Simulation summary

GGA-PBEsol predicts that SnMg2F6 (space group No. 189) (-0.5% uniaxial strain along [0001]) has a lowest zone-center optical phonon frequency (negative if imaginary) of 42.10 cm^-1, a ⟨ε_∞⟩ of 2.590, a direction-averaged n(0) of 1.609 and a birefringence Δn (n_e − n_o) of 0.021. PET-OMAD-S (machine-learned potential) gives Rb3KCd2Pb2 (space group Pm) a lowest zone-center optical phonon frequency (negative if imaginary) of 33.47 cm^-1. PET-OMat-S+D3(BJ) (machine-learned potential) predicts that C6H2Br2N2O (space group No. 19) (at 2 GPa) has a lowest zone-center optical phonon frequency (negative if imaginary) of 16.33 cm^-1. PET-OMAD-S (machine-learned potential) predicts that In4B2P3As3 (space group P3m1) has a lowest zone-center optical phonon frequency (negative if imaginary) of 19.13 cm^-1.